| Formula | Space group | Case | Theory | Average volume per atom [Å³ per atom] |
|---|---|---|---|---|
| Pb6S3Se2Te | P2/m | -3% uniaxial strain along [100] | DFT (PBEsol) | 28 |